DFT results

formula, system, method, remark, result
a 3-atom Zn cluster on bare β-Si3N4(0001), "lowest form found, unreacted with the surface", PBEsol, "the same calculation in r2SCAN+rVV10 missed its lab check; the surface is metastable, as it has a lower form", excess energy per atom relative to the bulk metal -0.61 eV; Eb/n relative to isolated gas-phase atoms (positive = bound) 2.19 eV
Co_2 cluster on monolayer MoTe2, "lowest form found, unreacted with the surface", PBEsol, the same calculation in r2SCAN+rVV10 missed its lab check; an atom lies within the surface; a much lower form may have been missed; rests on an intact structure that is metastable against reacting with the surface; a cluster changed between flat and heaped in this method; the flat form isn't level, excess energy per atom relative to the bulk metal 1.79 eV; Eb/n relative to isolated gas-phase atoms (positive = bound) 4.03 eV
a 4-atom Ta cluster on bare rutile TiO2(110), "lowest form found, unreacted with the surface", rev-vdW-DF2, the same calculation in r2SCAN+rVV10 missed its lab check; rests on an intact structure that is metastable against reacting with the surface; depends on the slab's thickness, excess energy per atom relative to the bulk metal 1.50 eV; Eb/n relative to isolated gas-phase atoms (positive = bound) 6.75 eV; fragmentation energy into adsorbed clusters of 2 and 2 atoms 1.06 eV
a 3-atom Pd cluster on bare C54-TiSi2(001), "lowest form found, including any reaction with the surface", r2SCAN+rVV10, "this method missed its lab check; may include a change of the surface itself; it reacts with the surface, and a lower structure may well be missing; this method wrongly makes the bulk metal magnetic; the thin slab distorts; the surface is metastable, as it has a lower form", excess energy per atom relative to the bulk metal -0.85 eV
"Ru cluster of 6 atoms on the Si(111) surface, each top Si site bearing a single CH3", "lowest form found, unreacted with the surface", r2SCAN+rVV10, this method missed its lab check; may include a change of the surface itself; an atom lies within the surface; the lowest form lies wholly beneath the top layer; the flat form isn't level, excess energy per atom relative to the bulk metal 0.52 eV; Eb/n relative to isolated gas-phase atoms (positive = bound) 6.15 eV; fragmentation energy into adsorbed clusters of 4 and 2 atoms 3.09 eV; fragmentation energy into adsorbed clusters of 3 and 3 atoms 3.73 eV
Re_6 cluster on the clean m-HfO2(-111) surface, "lowest form found, unreacted with the surface", PBEsol, the same calculation in r2SCAN+rVV10 missed its lab check; a cluster changed between flat and heaped in this method; the flat form isn't level, excess energy per atom relative to the bulk metal 2.77 eV; Eb/n relative to isolated gas-phase atoms (positive = bound) 6.02 eV
Mg_4 cluster on the clean InP(110) surface, "lowest form found, unreacted with the surface", r2SCAN+rVV10, this method missed its lab check; a much lower form may have been missed; rests on an intact structure that is metastable against reacting with the surface; the flat form isn't level, excess energy per atom relative to the bulk metal 0.19 eV; Eb/n relative to isolated gas-phase atoms (positive = bound) 1.63 eV; fragmentation energy into adsorbed clusters of 2 and 2 atoms 0.22 eV